DFT results

1. cubic Al (space group Fm-3m), B-N interstitial pair, supercell, N_sites = 108: RPBE on rescaled r2SCAN geometries (remark: not checked against measurements; takes r2SCAN's k-mesh correction, which is too large for this functional; only an order of magnitude, with no vibrational entropy) log₁₀ Keq for the pairing reaction X + Y ⇌ XY at 100 °C (dilute limit, concentrations normalized per host atom) 3.9, log₁₀ Keq for the pairing reaction X + Y ⇌ XY at 400 °C (dilute limit, concentrations normalized per host atom) 2.7
2. alpha-quartz O2Si, Mg atom occupying a Si lattice site paired with an O-site vacancy, charge +1, spin 1/2, about C1 symmetry, nucleus: Mg with 3 O at 1.80 to 1.96 Å, part of the defect, 1.96 Å from the atom with the most spin: DD-PBE0 on HSE06 geometries (remark: HSE06, which gave the structure, may spread the hole too far) ²⁵Mg NQCC -36.0 MHz, spin density integrated over the atom's Voronoi cell -0.004 electrons
3. splitting of surface-bound MoO(NH)(OH) into surface-bound MoO(OH)N and one hydrogen adatom on the (001) face of beta-Mo2N terminated by molybdenum and nitrogen: harmonic transition-state theory on optB88-vdW//rev-vdW-DF2 (remark: the same calculation in rev-vdW-DF2 missed its lab check on barriers) log₁₀ of the forward rate constant kf (s⁻¹) at 200 °C 4.3, log₁₀ of the forward rate constant kf (s⁻¹) at 300 °C 5.8, log₁₀ of the forward rate constant kf (s⁻¹) at 400 °C 6.9, log10(k_rev/s⁻¹) at 300 °C, per site at unit coverages 2.7
4. gaseous WF4Cl⁻, triplet, anion of: chlorotetrafluorotungsten: B2GP-PLYP-D3(BJ)//ωB97X-D3(BJ) (remark: the singlet is spin-contaminated, so the true gap is probably about twice this) S–T gap E_singlet − E_triplet (without ZPVE) 0.44 eV
5. hexagonal NbS2Sn (space group P63/mmc), crystal structure from r2SCAN: DFT-HSE06 ρ₀λ product along a (constant mean free path approximation) 18.9 ×10⁻¹⁶ Ω m², c-axis ρ₀λ figure of merit in the constant-mean-free-path approximation 80.8 ×10⁻¹⁶ Ω m², ρ×λ figure of merit (constant mean free path, from the isotropic average of the conductivity tensor) 25.4 ×10⁻¹⁶ Ω m²
6. Ta (space group Im-3m), free-standing 1.09 nm diameter [110] nanowire, 24 atoms per repeat, 300 K, current along the wire: RPBE on rescaled r2SCAN geometries (remark: not checked against measurements; functionals differ widely on its moments) ballistic Landauer conductance 12.2 G₀, ballistic conductance per unit cross-sectional area 1.00 ×10¹⁵ S/m², per-area ballistic conductance ratio (G/A)/(G/A)_bulk 0.594, conductivity relative to bulk at the same constant relaxation time 0.329
7. La,Ta co-doped antipolar orthorhombic Pbca ZrO2 with 3.12% La and 3.12% Ta on the cation sites, σ = 0, single SQS configuration, Zr30LaTaO64: HSE06 on r2SCAN+rVV10 geometries (remark: not checked against measurements) calculated band gap Eg (counting any defect levels) 5.18 eV
8. clean p(2×2)-reconstructed Si(100) surface with asymmetric dimers, band of the antisymmetric C-H stretch of CH3 bonded to N (mixed with the antisymmetric C-H stretch of CH3 bonded to C; the higher in wavenumber of 2 such; 6 modes per cell) at the reacting site after the step Hf(NEtMe)4 → Hf(NEtMe)3* + NEtMe*, lateral cell size 1.2 nm²: rev-vdW-DF2 (remark: not checked against measurements; the product may have lower forms) IR intensity per cell from the dynamic dipole normal to the surface 14 km/mol
9. α-Al2O3 (space group R-3c), C atom occupying an Al lattice site paired with interstitial O, charge 0, spin 1/2, about C1 symmetry, nucleus: Al with 6 O at 1.81 to 2.08 Å, 1.88 Å from the atom with the most spin: DD-PBE0 on HSE06 geometries (remark: this charge is never the stable one) ²⁷Al quadrupolar coupling constant -6.28 MHz, spin density integrated over the atom's Voronoi cell -0.004 electrons
10. AlMe3 adsorbed on fluorinated rutile TiO2(110), with 5.2 terminal F and 5.2 bridging F per nm², not dissociated, surface concentration 0.87E14 cm-2: r2SCAN+rVV10 (remark: the gap nearly closes, so it's sensitive to the cell and method; the surface is metastable, as it has a lower form; at best metastable, as a reacted form is lower in r2SCAN+rVV10) net QTAIM charge of the adsorbate 0.17 e, adsorption-induced vacuum level shift -0.38 eV
11. gallium-doped Hf0.5Zr0.5O2 in the polar Pca2_1 phase, Ga on 12.5% of cation sites with compensating V_O on 3.12% of O sites, (001)-oriented film at -2% biaxial strain, single Hf14Zr14Ga4O62 special quasirandom structure: DFT-PBEsol (remark: not checked against measurements) average low-frequency dielectric constant at constant strain 24.6, κ along the surface normal of the film (static, fixed strain) 29.6, one third of the trace of the optical dielectric tensor 5.18, εaa(0) at fixed strain, a being the long axis 20.5, static dielectric tensor component ε22 at constant strain 23.7, ε33^S (static, polar axis c) 29.6
12. an extra Ni atom in hydrogenated amorphous silicon nitride (SiN:H) with 20% H, charge -1, mean over cells' lowest sites: DFT-r2SCAN (remark: the glass is a bond-switching model; the guest binds to a flaw of the glass in some cells) Bader charge of Ni 0.26 e, total magnetic moment 1 μ_B
13. amorphous HfO2 surface with an OH density of 6.7 nm⁻², reaction O-H* + Ti(OiPr)4 → O-Ti(OiPr)3* + iPrOH (first ligand exchange), 1.19 nm² slab cell: RPBE//r2SCAN+rVV10 (remark: r2SCAN+rVV10 missed its lab check on barriers; crowded by its periodic images; one patch of a glass that a learned potential made) barrier height referenced to the adsorbed state 0.24 eV, apparent activation energy (TS relative to the separated reactants) 0.98 eV, reverse reaction barrier relative to the adsorbed product state 0.27 eV
14. hexagonal La7Pt3 (space group P63mc), crystal structure from r2SCAN: LAK + Boltzmann transport with a constant mean free path (remark: the same calculation in r2SCAN missed its lab check; the mean Hall coefficient's sign depends on the scattering that is assumed) ordinary low-field Hall coefficient RH for B ∥ a at 295 K (negative for electrons) 4.50 ×10⁻¹⁰ m³/C, ordinary part of the weak-field Hall coefficient at 295 K for H//c (RH < 0 if electron-like) -8.66 ×10⁻¹⁰ m³/C, orientationally averaged weak-field ordinary Hall coefficient at 295 K 0.115 ×10⁻¹⁰ m³/C
15. gas-phase reaction WO3 → WO2 + O: a collision-limit estimate on PBE0-D3(BJ) with Lindemann falloff (remark: not checked against measurements; the products need a change of spin) log10 of the upper limit to the rate constant in s⁻¹ at 300 °C in 100 Pa of N2 -39.3
16. amorphous In-Ga-Zn oxide (In:Ga:Zn = 1:1:2), Zn atom (bonded to 4 O; to 3 O without the defect; 3.69 Å from the defect) at interstitial H (charge -1; as H on metal; nearest metals Zn at 1.7 Å, Zn at 1.8 Å, Ga at 2.2 Å, Zn at 2.9 Å and Zn at 3.1 Å): DFT-r2SCAN (remark: not checked against measurements; a learned potential made the glass; usually not the lowest form at this charge; includes a lasting rearrangement of the glass; without the cell's charged background, about 0.2 eV higher per unit of positive charge; with the core hole its sign may differ) Zn 1s XPS binding energy shift (initial-state approximation) referenced to the mean of all Zn sites in the defect-free film 0.18 eV, Zn 1s BE shift (initial state only, same atom, defective minus pristine) -0.18 eV